Calculated properties

Within r²SCAN, V₁₅WFe₄ (P4/mmm) is found to have an average volume per atom of 13 Å³ per atom.